Calculated properties

Crystal & System & Method & Remark & Result \\
\hline
Ru(acac) adsorbed on Al-terminated RuAl(100) precovered with 13.6 O per nm² & 1.61 nm² cell, acac: acetylacetonate & rev-vdW-DF2 & the surface itself rearranges; the layer rearranges into a lower form than its reference; an adsorbed atom has sunk below the surface; the layer has a lower arrangement that the search missed; the search may have missed a lower arrangement of the layer; may include a further rebuilding of the surface & net QTAIM charge on the adsorbate -0.83 e; Δφ on adsorption -0.75 eV; highest adsorbate normal-mode frequency (harmonic approximation) 3101 cm⁻¹ \\
amorphous In-Ga oxide (In:Ga = 3:1) & O atom (bonded to 4 In; 2.67 Å from the defect) (the higher in coupling of 2 such) at an O vacancy holding two H (charge 0; as two H on metals; the missing O was bonded to 3 In and 1 Ga; nearest metals In at 2.1 Å, Ga at 2.2 Å, In at 2.3 Å, In at 2.4 Å and In at 3.3 Å) & HSE06 on r2SCAN geometries & such values missed their lab check; a learned potential made the glass & C_Q (e²qQ/h) of ¹⁷O 2.72 MHz \\